At the DFT (r2SCAN) level, Ru$_5$Sc$_2$Si$_2$V (P4/mbm) shows a lightness in the CIE L*a*b* color space of 79, a CIELAB a* of 1, a CIELAB b* (+ yellow, − blue) of 0.00 and a CIELAB chroma C* of 1.
At the DFT (r2SCAN) level, Cu$_3$NiPd$_4$ (P4/mmm) shows a ΔE$_f$ of -0.08 eV per atom.